First-principles data

* Al2CS (P-4m2): DFT (PBEsol) CBM effective mass 0.26 mₑ
* monoclinic ThLi2Cs2O4 (C2/m): DFT (PBEsol) CBM effective mass 0.61 mₑ